First-principles data

W_Hf substitutional defect near the interface of amorphous HfO2 on 1L WSe2, layer: amorphous HfO2, distance from interface 1: 2.7 Å, bonded atoms: 7 O by HSE06+D3(BJ) (remark: one site in one model; one charge is only metastable; the glass itself may hold the carrier; includes a wider rearrangement of the stack; not converged with the cell's size; this method missed its lab check; includes rebonding) -> optical (-1 → 0) transition level above the monolayer WSe2 VBM 0.81 eV, lattice relaxation energy following the vertical -1 → 0 transition 1.29 eV, offset ΔQ of the potential energy minima in the configuration coordinate diagram, 0/-1 21.7 amu^½ Å